| Compound | Symmetry | System | Method | Remark | Result | observed |
|---|---|---|---|---|---|---|
| chromia | R-3c, rhombohedral | - | HSE06 | - | formation energy from the elements -2.35 eV/atom | formation enthalpy = -1140 kJ/mol (trigonal, 298 K) |
| tetragonal KN3 | I4/mcm | on the r2SCAN structure | HSE06 | on the structure from r²SCAN | ε_∞ 2.47 | electronic permittivity = 2.3 |